First-principles data

With AM05, we obtain for rutile-type WO2 a DOS within ~0.2 eV of EF of 0.283 states/eV per atom.
With DFT (r2SCAN), we obtain for orthorhombic Ta2Nb3C2N3 [Amm2] (ε_biax = +1% in the (001) plane) a DOS within ~0.2 eV of EF of 0.488 states/eV per atom, a strain energy Es of 4.685 meV atom⁻¹ and an average in-plane stress (tensile positive) of 6.926 GPa.
Calculations on trigonal GaVCSi [P3m1] with DFT-PBE yield a DOS within ~0.2 eV of EF of 0.619 states/eV per atom, a ⟨vF⟩ of 2.744 10⁵ m/s, a spin polarisation of the electronic states near the Fermi level of 38.86 % and a largest on-site spin moment of 0.438 μ_B.
With DFT-PBE, we obtain for cubic MoN [F-43m] a DOS within ~0.2 eV of EF of 1.035 states/eV per atom and a ⟨vF⟩ of 3.858 10⁵ m/s.
With MS2, we obtain for L12 PdCu3 [Pm-3m] a DOS within ~0.2 eV of EF of 0.378 states/eV per atom.
Calculations on hexagonal Ge3C [P6_3mc] (ε_biax = +2.25% in the (0001) plane) with MS2 yield a DOS within ~0.2 eV of EF of 0.115 states/eV per atom.
With DFT-PBEsol, we obtain for TiVN2 [Pmm2] (-1% biaxial strain in the (010) plane) a DOS within ~0.2 eV of EF of 0.761 states/eV per atom, a ⟨vF⟩ of 2.224 10⁵ m/s, a strain energy Es of 4.583 meV atom⁻¹ and an average in-plane stress (tensile positive) of -7.619 GPa.
Calculations on orthorhombic ordered Ta0.5Nb0.5O2 [Cmmm] (pressurized to 9 GPa) with DFT-PBEsol yield a DOS within ~0.2 eV of EF of 0.454 states/eV per atom.
With DFT-PBE, we obtain for Zn5Ge [R32] (+1.5% biaxial strain in the (0001) plane) a DOS within ~0.2 eV of EF of 0.258 states/eV per atom and an average in-plane stress (tensile positive) of 1.578 GPa.
With BLYP, we obtain for tetragonal LiAg2Al [P4/mmm] (ε_biax = +0.5% in the (001) plane) a DOS within ~0.2 eV of EF of 0.278 states/eV per atom, a ⟨vF⟩ of 11.47 10⁵ m/s, a strain energy Es of 0.010 meV atom⁻¹ and an average in-plane stress (tensile positive) of 0.393 GPa.
Calculations on V3InN4 [Pm-3m] with DFT (LDA) (remark: not the ground state) yield a DOS within ~0.2 eV of EF of 0.945 states/eV per atom and a largest on-site spin moment of 0.006 μ_B.
Calculations on cubic LaIn3 [Pm-3m] with DFT-PBEsol yield a DOS within ~0.2 eV of EF of 0.537 states/eV per atom and a ⟨vF⟩ of 5.827 10⁵ m/s.